Computed values

PW91 predicts that a sheet of WTe2 (+0.8% uniaxial strain in its plane, at right angles to a shortest lattice vector) has a calculated band gap of 1.19 eV.
rVV10 predicts that PtNi4 [R-3m, #166] ((0001)-plane biaxial strain: -2%) has a mean density of states in a window of roughly ±0.2 eV centred on EF of 1.591 states/eV per atom, a degree of spin polarisation around EF of -76.35 % and a maximum site-projected spin moment of 0.726 μB.